DFT results

m-hafnia, pair made of a substitutional Y impurity at the Hf site and interstitial Cu, charge -2, atom: Cu with 4 O at 1.94 to 2.47 Å and 5 Hf at 2.55 to 2.82 Å, part of the defect; r2SCAN meta-GGA; Bader charge of Cu (ground state): -0.04 e
bare Cu(111), surface Cu atom (bonded to 9 Cu, and to Ga of the adsorbate; level with the adsorbate-free surface's top heavy atom; one of 3 alike) beside reacted GaBr3 (split into BrGa (on Cu) and 2 × Br (on Cu)), coverage 1.14 per nm²; r2SCAN on r2SCAN+rVV10 geometries (remark: other products may be lower); Bader charge of Cu (ground state): -0.09 e; Bader charge of Cu (with the core hole, counting its charge): 0.41 e; range of the initial-state Cu 2p3/2 shifts over the like atoms (highest less lowest): 0.12 eV
bare (111) face of Cu2O, surface Cu atom (bonded to O; 1.1 Å below the adsorbate-free surface's top heavy atom; one of 2 alike) beside reacted NF3 (split into NO (with O from the slab, with no bond to the surface) and 3 × F (on Cu)), coverage 0.81 per nm²; r2SCAN on r2SCAN+rVV10 geometries (remark: another termination may be more stable; the surface is metastable, as it has a lower form; includes a rearrangement of the slab; other products may be lower; less sure, as electrons probably drifted into a level that the hole pulls down); Bader charge of Cu (with the core hole, counting its charge): 0.83 e